Relaxed structures from a DFT study of a neutral Si atom on Al's site in clean AlAs(110)

They can include metastable forms and reference structures, such as a clean host or a free molecule. Learned potentials proposed many of the starting structures, and made any amorphous part.

A slab (Al53As54H12Si, net moment 1 μB), relaxed in r2SCAN+rVV10 with the first 24 atoms held:
120
Lattice="12.0183 0 0 0 11.331 0 0 0 30" pbc="T T F"
H 0 0.912 6
H 4.006 0.912 6
H 8.012 0.912 6
H 2.003 3.366 6.041
H 6.009 3.366 6.041
H 10.015 3.366 6.041
H 0 6.578 6
H 4.006 6.578 6
H 8.012 6.578 6
H 2.003 9.031 6.041
H 6.009 9.031 6.041
H 10.015 9.031 6.041
Al 0 0 7.29
Al 4.006 0 7.29
Al 8.012 0 7.29
As 2.003 4.249 7.29
As 6.009 4.249 7.29
As 10.015 4.249 7.29
Al 0 5.665 7.29
Al 4.006 5.665 7.29
Al 8.012 5.665 7.29
As 2.003 9.915 7.29
As 6.009 9.915 7.29
As 10.015 9.915 7.29
As 0 1.34 9.325
As 4.006 1.34 9.325
As 8.012 1.34 9.325
Al 2.003 2.753 9.256
Al 6.009 2.753 9.256
Al 10.015 2.753 9.257
As 0 7.006 9.324
As 4.006 7.006 9.323
As 8.012 7.006 9.324
Al 2.003 8.419 9.257
Al 6.009 8.419 9.257
Al 10.015 8.419 9.257
As 2.003 4.168 11.272
As 6.009 4.168 11.272
As 10.015 4.168 11.274
Al 0 5.583 11.309
Al 4.006 5.584 11.307
Al 8.012 5.583 11.309
As 2.003 9.833 11.274
As 6.01 9.833 11.274
As 10.015 9.833 11.274
Al 0 11.249 11.31
Al 4.006 11.249 11.309
Al 8.013 11.249 11.31
As 0 1.339 13.304
As 4.006 1.339 13.302
As 8.012 1.339 13.304
Al 2.003 2.755 13.284
Al 6.01 2.755 13.284
Al 10.015 2.754 13.288
As 0 7.003 13.303
As 4.006 7.004 13.299
As 8.013 7.003 13.303
Al 2.003 8.419 13.287
Al 6.01 8.419 13.287
Al 10.015 8.419 13.286
As 2.002 4.168 15.293
As 6.01 4.168 15.293
As 10.015 4.165 15.301
Al 4.006 5.585 15.294
Al 8.014 5.585 15.299
Al 12.017 5.585 15.299
As 2.003 9.833 15.297
As 6.01 9.833 15.297
As 10.015 9.834 15.295
Al 0 11.25 15.3
Al 4.006 11.249 15.297
Al 8.013 11.25 15.3
As 0 1.335 17.299
As 4.006 1.34 17.292
As 8.012 1.335 17.299
Al 2.001 2.754 17.303
Al 6.012 2.754 17.303
Al 10.015 2.755 17.317
As 4.006 7.007 17.288
As 8.014 7.012 17.291
As 12.016 7.012 17.291
Al 2.005 8.424 17.311
Al 6.008 8.424 17.311
Al 10.015 8.432 17.313
As 1.997 4.159 19.314
As 6.015 4.159 19.314
As 10.015 4.155 19.335
Al 4.006 5.563 19.264
Al 8.016 5.591 19.281
Al 12.015 5.591 19.281
As 2.011 9.814 19.339
As 6.002 9.814 19.338
As 10.015 9.83 19.334
Al 0.007 11.254 19.3
Al 4.006 11.256 19.287
Al 8.005 11.254 19.3
As 0.014 1.371 21.308
As 4.006 1.364 21.297
As 7.998 1.371 21.308
As -0.001 7.031 21.288
As 4.006 6.978 21.271
As 8.013 7.031 21.288
Al 2.023 2.809 21.384
Al 5.989 2.81 21.385
Al 10.015 2.779 21.406
Al 2.013 8.44 21.415
Al 6 8.44 21.415
Al 10.015 8.455 21.404
Al 0.004 10.838 22.847
Al 8.008 10.838 22.847
Al 0.01 5.193 22.856
Al 8.002 5.193 22.856
Al 4.006 10.841 22.851
Si 4.006 5.443 23.082
As 10.015 4.015 23.535
As 2.087 4.093 23.485
As 5.926 4.093 23.485
As 2.006 9.674 23.539
As 6.006 9.674 23.539
As 10.015 9.683 23.534

A slab (Al53As54H12Si, net moment 1 μB), relaxed in r2SCAN+rVV10 with the first 24 atoms held:
120
Lattice="12.0183 0 0 0 11.331 0 0 0 30" pbc="T T F"
H 0 0.912 6
H 4.006 0.912 6
H 8.012 0.912 6
H 2.003 3.366 6.041
H 6.009 3.366 6.041
H 10.015 3.366 6.041
H 0 6.578 6
H 4.006 6.578 6
H 8.012 6.578 6
H 2.003 9.031 6.041
H 6.009 9.031 6.041
H 10.015 9.031 6.041
Al 0 0 7.29
Al 4.006 0 7.29
Al 8.012 0 7.29
As 2.003 4.249 7.29
As 6.009 4.249 7.29
As 10.015 4.249 7.29
Al 0 5.665 7.29
Al 4.006 5.665 7.29
Al 8.012 5.665 7.29
As 2.003 9.915 7.29
As 6.009 9.915 7.29
As 10.015 9.915 7.29
As 0 1.341 9.323
As 4.006 1.341 9.323
As 8.012 1.34 9.324
Al 2.003 2.754 9.258
Al 6.009 2.754 9.257
Al 10.015 2.754 9.257
As 0 7.005 9.325
As 4.006 7.005 9.325
As 8.012 7.006 9.324
Al 2.003 8.419 9.257
Al 6.009 8.419 9.257
Al 10.015 8.419 9.257
As 2.003 4.169 11.276
As 6.01 4.168 11.273
As 10.015 4.168 11.273
Al -0.001 5.584 11.31
Al 4.007 5.584 11.31
Al 8.012 5.584 11.309
As 2.003 9.834 11.273
As 6.009 9.834 11.274
As 10.016 9.834 11.274
Al 0 11.249 11.306
Al 4.006 11.249 11.306
Al 8.012 11.248 11.309
As -0.001 1.341 13.298
As 4.007 1.341 13.298
As 8.012 1.336 13.303
Al 2.003 2.755 13.289
Al 6.011 2.755 13.286
Al 10.013 2.755 13.286
As 0 7.003 13.304
As 4.006 7.003 13.304
As 8.012 7.004 13.301
Al 2.003 8.419 13.286
Al 6.009 8.419 13.286
Al 10.015 8.419 13.286
As 2.003 4.173 15.302
As 6.012 4.172 15.294
As 10.012 4.172 15.294
Al 4.01 5.586 15.302
Al 8.012 5.594 15.304
Al 12.015 5.586 15.302
As 2.003 9.833 15.296
As 6.008 9.83 15.297
As 10.017 9.83 15.297
Al 4.008 11.246 15.286
Al 8.012 11.247 15.299
Al 12.016 11.246 15.286
As 4.015 1.34 17.278
As 8.012 1.343 17.289
As 12.01 1.34 17.278
Al 2.003 2.73 17.288
Al 6.015 2.766 17.307
Al 10.009 2.766 17.307
As 0.007 6.999 17.302
As 3.999 6.999 17.302
As 8.012 7.022 17.296
Al 2.003 8.422 17.309
Al 6.003 8.43 17.319
Al 10.021 8.43 17.319
As 2.003 4.136 19.33
As 6.019 4.172 19.321
As 10.005 4.172 19.321
Al 4.028 5.595 19.313
Al 8.012 5.615 19.298
Al 11.997 5.596 19.313
As 2.003 9.812 19.329
As 6.007 9.833 19.336
As 10.017 9.833 19.336
Al 0.011 11.24 19.257
Al 3.995 11.24 19.256
Al 8.012 11.26 19.286
As 0.037 1.396 21.247
As 3.969 1.396 21.246
As 8.013 1.386 21.272
Si 2.003 2.777 21.31
As 0 7.038 21.303
As 4.006 7.039 21.304
As 8.012 7.044 21.305
Al 6.012 2.847 21.41
Al 10.013 2.847 21.41
Al 2.003 8.473 21.425
Al 6.01 8.481 21.423
Al 10.015 8.481 21.422
Al 4.052 5.111 22.751
Al 8.012 5.142 22.803
Al 11.973 5.11 22.75
Al 0.031 10.835 22.802
Al 3.975 10.835 22.802
Al 8.012 10.849 22.801
As 2.003 3.909 23.362
As 5.997 9.743 23.53
As 10.028 9.743 23.53
As 6.018 4.01 23.566
As 10.007 4.01 23.566
As 2.003 9.695 23.562

A slab (Al53As54H12Si, net moment 1 μB), relaxed in r2SCAN+rVV10 with the first 24 atoms held:
120
Lattice="12.0183 0 0 0 11.331 0 0 0 30" pbc="T T F"
H 0 0.912 6
H 4.006 0.912 6
H 8.012 0.912 6
H 2.003 3.366 6.041
H 6.009 3.366 6.041
H 10.015 3.366 6.041
H 0 6.578 6
H 4.006 6.578 6
H 8.012 6.578 6
H 2.003 9.031 6.041
H 6.009 9.031 6.041
H 10.015 9.031 6.041
Al 0 0 7.29
Al 4.006 0 7.29
Al 8.012 0 7.29
As 2.003 4.249 7.29
As 6.009 4.249 7.29
As 10.015 4.249 7.29
Al 0 5.665 7.29
Al 4.006 5.665 7.29
Al 8.012 5.665 7.29
As 2.003 9.915 7.29
As 6.009 9.915 7.29
As 10.015 9.915 7.29
As 0.001 1.34 9.325
As 4.006 1.341 9.324
As 8.011 1.34 9.325
Al 2.003 2.754 9.257
Al 6.009 2.754 9.257
Al 10.015 2.753 9.256
As 0 7.006 9.323
As 4.006 7.004 9.328
As 8.013 7.006 9.323
Al 2.003 8.418 9.257
Al 6.009 8.418 9.257
Al 10.015 8.419 9.257
As 2.003 4.17 11.273
As 6.01 4.17 11.273
As 10.015 4.165 11.273
Al 4.006 5.584 11.317
Al 8.015 5.584 11.308
Al 12.016 5.584 11.308
As 2.004 9.833 11.272
As 6.008 9.833 11.272
As 10.015 9.835 11.271
Al 0.001 11.248 11.309
Al 4.006 11.248 11.308
Al 8.011 11.248 11.309
As 0.003 1.334 13.304
As 4.006 1.335 13.302
As 8.009 1.334 13.304
Al 10.015 2.749 13.286
Al 2.003 2.75 13.28
Al 6.009 2.75 13.28
As 4.006 7.007 13.316
As 8.016 7.009 13.298
As 12.015 7.009 13.298
Al 2.001 8.421 13.285
Al 6.012 8.421 13.285
Al 10.015 8.432 13.29
As 1.998 4.169 15.287
As 6.015 4.169 15.287
As 10.015 4.168 15.288
Al 4.006 5.562 15.294
Al 8.018 5.588 15.291
Al 12.012 5.588 15.291
As 2.01 9.823 15.301
As 6.002 9.823 15.301
As 10.015 9.852 15.297
Al 4.006 11.247 15.3
Al 0.01 11.258 15.312
Al 8.002 11.258 15.312
As 4.006 1.337 17.294
As 0.009 1.362 17.302
As 8.003 1.362 17.302
Al 2.022 2.768 17.3
Al 5.99 2.768 17.3
Al 10.015 2.768 17.308
As 4.006 6.971 17.324
As 8.022 7.01 17.28
As 12.008 7.01 17.28
Al 1.986 8.422 17.323
Al 6.026 8.422 17.323
Al 10.015 8.445 17.31
As 10.015 4.146 19.33
As 2.05 4.194 19.334
As 5.962 4.194 19.334
Si 4.006 5.577 19.28
Al 8.024 5.611 19.283
Al 12.006 5.611 19.283
As 2.001 9.828 19.313
As 6.012 9.828 19.313
As 10.015 9.832 19.325
Al -0.001 11.262 19.292
Al 4.006 11.251 19.298
Al 8.013 11.262 19.292
As 4.006 6.963 21.207
As 4.006 1.349 21.301
As 0.028 1.381 21.278
As 7.985 1.381 21.278
As 8.021 7.017 21.285
As 12.009 7.017 21.285
Al 10.015 2.78 21.422
Al 1.993 8.438 21.363
Al 6.019 8.438 21.363
Al 10.015 8.463 21.404
Al 2.043 2.825 21.466
Al 5.969 2.825 21.466
Al 4.006 5.027 22.723
Al 8.016 5.138 22.819
Al 12.014 5.138 22.819
Al 0.016 10.807 22.783
Al 4.006 10.77 22.788
Al 7.996 10.807 22.783
As 10.015 4.006 23.543
As 2.007 9.628 23.504
As 6.005 9.628 23.504
As 10.015 9.703 23.519
As 1.988 4.035 23.59
As 6.025 4.035 23.589

A slab (Al53As54H12Si, net moment 1 μB), relaxed in r2SCAN+rVV10 with the first 24 atoms held:
120
Lattice="12.0183 0 0 0 11.331 0 0 0 30" pbc="T T F"
H 0 0.912 6
H 4.006 0.912 6
H 8.012 0.912 6
H 2.003 3.366 6.041
H 6.009 3.366 6.041
H 10.015 3.366 6.041
H 0 6.578 6
H 4.006 6.578 6
H 8.012 6.578 6
H 2.003 9.031 6.041
H 6.009 9.031 6.041
H 10.015 9.031 6.041
Al 0 0 7.29
Al 4.006 0 7.29
Al 8.012 0 7.29
As 2.003 4.249 7.29
As 6.009 4.249 7.29
As 10.015 4.249 7.29
Al 0 5.665 7.29
Al 4.006 5.665 7.29
Al 8.012 5.665 7.29
As 2.003 9.915 7.29
As 6.009 9.915 7.29
As 10.015 9.915 7.29
As 0.001 1.341 9.324
As 4.006 1.341 9.324
As 8.011 1.341 9.324
Al 2.003 2.754 9.257
Al 6.009 2.754 9.257
Al 10.015 2.753 9.256
As 0 7.006 9.323
As 4.006 7.004 9.328
As 8.013 7.006 9.323
Al 2.003 8.418 9.257
Al 6.009 8.418 9.257
Al 10.015 8.419 9.257
As 2.002 4.17 11.273
As 6.01 4.17 11.273
As 10.015 4.165 11.274
Al 4.006 5.584 11.317
Al 8.015 5.584 11.308
Al 12.016 5.584 11.308
As 2.004 9.833 11.272
As 6.008 9.833 11.272
As 10.015 9.836 11.271
Al 0.001 11.249 11.309
Al 4.006 11.248 11.307
Al 8.011 11.249 11.309
As 0.003 1.334 13.305
As 4.006 1.335 13.302
As 8.009 1.334 13.305
Al 10.015 2.749 13.286
Al 2.003 2.75 13.28
Al 6.009 2.75 13.28
As 4.006 7.008 13.316
As 8.016 7.009 13.297
As 12.015 7.009 13.297
Al 2 8.421 13.285
Al 6.012 8.421 13.285
Al 10.015 8.433 13.29
As 1.997 4.171 15.286
As 6.016 4.17 15.286
As 10.015 4.168 15.289
Al 4.006 5.561 15.292
Al 8.019 5.59 15.29
Al 12.012 5.59 15.291
As 2.01 9.823 15.301
As 6.002 9.823 15.301
As 10.015 9.852 15.298
Al 4.006 11.247 15.299
Al 0.01 11.258 15.312
Al 8.002 11.258 15.312
As 4.006 1.338 17.291
As 0.009 1.363 17.302
As 8.003 1.363 17.302
Al 2.022 2.768 17.297
Al 5.99 2.768 17.297
Al 10.015 2.768 17.308
As 4.006 6.973 17.325
As 8.022 7.01 17.281
As 12.009 7.01 17.281
Al 1.985 8.424 17.324
Al 6.027 8.424 17.324
Al 10.015 8.445 17.311
As 10.015 4.148 19.329
As 2.049 4.193 19.331
As 5.963 4.193 19.331
Si 4.006 5.575 19.274
Al 8.025 5.612 19.286
Al 12.006 5.612 19.286
As 2.002 9.831 19.314
As 6.011 9.832 19.314
As 10.015 9.834 19.325
Al -0.001 11.262 19.293
Al 4.006 11.255 19.295
Al 8.013 11.263 19.293
As 4.006 6.966 21.201
As 0.02 1.38 21.281
As 4.006 1.353 21.298
As 7.992 1.38 21.281
As 8.022 7.021 21.284
As 12.008 7.021 21.284
Al 10.015 2.791 21.426
Al 1.991 8.444 21.364
Al 6.021 8.444 21.364
Al 10.015 8.471 21.407
Al 2.031 2.814 21.457
Al 5.981 2.815 21.457
Al 4.006 5.067 22.759
Al 8.019 5.136 22.809
Al 12.012 5.136 22.809
Al 0.015 10.797 22.779
Al 4.006 10.772 22.788
Al 7.997 10.797 22.779
As 2.011 9.629 23.506
As 6.002 9.629 23.506
As 10.015 9.702 23.527
As 1.994 4.035 23.577
As 6.019 4.035 23.577
As 10.015 4.012 23.551

A slab (Al53As54H12Si, net moment 1 μB), relaxed in r2SCAN+rVV10 with the first 24 atoms held:
120
Lattice="12.0183 0 0 0 11.331 0 0 0 30" pbc="T T F"
H 0 0.912 6
H 4.006 0.912 6
H 8.012 0.912 6
H 2.003 3.366 6.041
H 6.009 3.366 6.041
H 10.015 3.366 6.041
H 0 6.578 6
H 4.006 6.578 6
H 8.012 6.578 6
H 2.003 9.031 6.041
H 6.009 9.031 6.041
H 10.015 9.031 6.041
Al 0 0 7.29
Al 4.006 0 7.29
Al 8.012 0 7.29
As 2.003 4.249 7.29
As 6.009 4.249 7.29
As 10.015 4.249 7.29
Al 0 5.665 7.29
Al 4.006 5.665 7.29
Al 8.012 5.665 7.29
As 2.003 9.915 7.29
As 6.009 9.915 7.29
As 10.015 9.915 7.29
As 0 1.343 9.323
As 4.006 1.343 9.323
As 8.012 1.337 9.325
Al 2.003 2.756 9.264
Al 6.012 2.754 9.256
Al 10.012 2.754 9.256
As 0.001 7.004 9.325
As 4.005 7.004 9.325
As 8.012 7.008 9.322
Al 2.003 8.418 9.255
Al 6.008 8.418 9.257
Al 10.016 8.418 9.257
As 2.003 4.172 11.291
As 6.013 4.174 11.269
As 10.011 4.174 11.269
Al 4.009 5.584 11.311
Al 8.012 5.597 11.313
Al 12.015 5.584 11.311
As 2.003 9.831 11.271
As 6.006 9.828 11.275
As 10.019 9.828 11.275
Al 0 11.245 11.302
Al 4.006 11.245 11.302
Al 8.012 11.243 11.31
As 4.013 1.341 13.291
As 8.012 1.339 13.294
As 12.012 1.341 13.291
Al 2.003 2.73 13.286
Al 6.016 2.76 13.278
Al 10.009 2.76 13.278
As 0.009 6.991 13.311
As 3.998 6.991 13.311
As 8.012 7.022 13.305
Al 2.003 8.417 13.285
Al 5.998 8.428 13.3
Al 10.026 8.428 13.3
As 2.003 4.138 15.339
As 6.018 4.171 15.284
As 10.006 4.171 15.284
Al 4.028 5.587 15.323
Al 8.012 5.604 15.301
Al 11.997 5.587 15.322
As 2.003 9.829 15.291
As 5.999 9.858 15.302
As 10.026 9.858 15.302
Al 0.022 11.259 15.284
Al 3.984 11.259 15.284
Al 8.012 11.262 15.298
As 8.012 1.346 17.288
As 0.05 1.384 17.29
As 3.956 1.384 17.29
Si 2.003 2.77 17.306
Al 6.019 2.796 17.315
Al 10.006 2.796 17.315
As 4.009 7.017 17.288
As 8.012 7.019 17.286
As 12.015 7.017 17.288
Al 2.003 8.429 17.317
Al 6.012 8.44 17.314
Al 10.012 8.44 17.314
As 2.003 4.116 19.267
As 6.019 4.152 19.334
As 10.005 4.152 19.334
Al 4.029 5.575 19.266
Al 8.012 5.594 19.286
Al 11.995 5.575 19.266
As 2.003 9.818 19.325
As 6.002 9.847 19.308
As 10.022 9.847 19.308
Al 0.02 11.252 19.312
Al 3.986 11.252 19.312
Al 8.012 11.261 19.298
As 4.017 1.349 21.294
As 12.007 1.349 21.294
As 8.012 1.353 21.295
As 0.007 7.016 21.252
As 3.999 7.016 21.252
As 8.012 7.041 21.263
Al 2.003 2.745 21.404
Al 6.016 2.791 21.429
Al 10.008 2.791 21.429
Al 2.003 8.455 21.415
Al 6 8.466 21.394
Al 10.024 8.466 21.394
Al 4.019 5.134 22.773
Al 12.006 5.134 22.773
Al 8.012 5.154 22.788
Al 0 10.774 22.8
Al 4.006 10.774 22.8
Al 8.012 10.777 22.797
As 2.003 4.02 23.482
As 6.015 4.029 23.541
As 10.009 4.029 23.541
As 2.003 9.662 23.545
As 6.008 9.656 23.535
As 10.016 9.656 23.535

A slab (Al53As54H12Si, net moment 1 μB), relaxed in r2SCAN+rVV10 with the first 24 atoms held:
120
Lattice="12.0183 0 0 0 11.331 0 0 0 30" pbc="T T F"
H 0 0.912 6
H 4.006 0.912 6
H 8.012 0.912 6
H 2.003 3.366 6.041
H 6.009 3.366 6.041
H 10.015 3.366 6.041
H 0 6.578 6
H 4.006 6.578 6
H 8.012 6.578 6
H 2.003 9.031 6.041
H 6.009 9.031 6.041
H 10.015 9.031 6.041
Al 0 0 7.29
Al 4.006 0 7.29
Al 8.012 0 7.29
As 2.003 4.249 7.29
As 6.009 4.249 7.29
As 10.015 4.249 7.29
Al 0 5.665 7.29
Al 4.006 5.665 7.29
Al 8.012 5.665 7.29
As 2.003 9.915 7.29
As 6.009 9.915 7.29
As 10.015 9.915 7.29
As 4.011 1.346 9.318
As 8.012 1.341 9.32
As 12.014 1.346 9.318
Al 2.003 2.736 9.255
Al 6.016 2.758 9.254
Al 10.008 2.758 9.254
As 0.01 6.991 9.332
As 3.996 6.991 9.332
As 8.012 7.018 9.322
Al 2.003 8.416 9.255
Al 6 8.425 9.266
Al 10.024 8.425 9.266
As 2.003 4.139 11.321
As 6.019 4.172 11.264
As 10.006 4.172 11.264
Al 4.028 5.586 11.335
Al 8.012 5.604 11.312
Al 11.997 5.586 11.335
As 2.003 9.827 11.268
As 5.999 9.854 11.276
As 10.025 9.854 11.276
Al 0.021 11.256 11.297
Al 3.985 11.256 11.297
Al 8.012 11.257 11.309
As 8.012 1.339 13.298
As 0.047 1.377 13.301
As 3.959 1.377 13.301
Si 2.003 2.762 13.291
Al 6.019 2.791 13.293
Al 10.005 2.791 13.293
As 4.01 7.015 13.298
As 8.012 7.017 13.298
As 12.015 7.015 13.298
Al 2.003 8.425 13.294
Al 6.012 8.437 13.292
Al 10.012 8.437 13.291
As 2.003 4.132 15.237
As 6.02 4.167 15.299
As 10.005 4.167 15.299
Al 4.029 5.581 15.284
Al 8.012 5.6 15.307
Al 11.995 5.581 15.283
As 2.003 9.826 15.293
As 6.001 9.855 15.278
As 10.024 9.855 15.278
Al 0.02 11.252 15.33
Al 3.986 11.252 15.33
Al 8.012 11.259 15.313
As 4.014 1.339 17.296
As 8.012 1.339 17.293
As 12.01 1.339 17.296
Al 2.003 2.725 17.319
Al 6.016 2.76 17.331
Al 10.008 2.76 17.331
As 0.008 6.989 17.271
As 3.998 6.989 17.271
As 8.012 7.02 17.279
Al 2.003 8.416 17.323
Al 5.999 8.428 17.306
Al 10.025 8.428 17.306
As 2.003 4.155 19.293
As 6.013 4.156 19.326
As 10.012 4.156 19.326
Al 4.01 5.574 19.286
Al 8.012 5.585 19.287
Al 12.015 5.574 19.286
As 2.003 9.81 19.321
As 6.007 9.808 19.316
As 10.018 9.808 19.316
Al -0.001 11.231 19.298
Al 4.007 11.231 19.298
Al 8.012 11.231 19.292
As 8.012 1.349 21.273
As 4.008 1.352 21.273
As 12.017 1.352 21.273
As 0.001 7.017 21.269
As 4.005 7.017 21.269
As 8.012 7.018 21.277
Al 2.003 2.78 21.392
Al 6.012 2.783 21.414
Al 10.013 2.783 21.414
Al 2.003 8.446 21.414
Al 6.009 8.446 21.41
Al 10.016 8.446 21.41
Al 4.01 5.128 22.79
Al 8.012 5.128 22.797
Al 12.015 5.128 22.79
Al 0.001 10.796 22.797
Al 4.005 10.796 22.797
Al 8.012 10.793 22.796
As 2.003 4.004 23.511
As 6.009 4.007 23.535
As 10.015 4.007 23.535
As 2.003 9.672 23.533
As 6.008 9.672 23.53
As 10.017 9.672 23.53
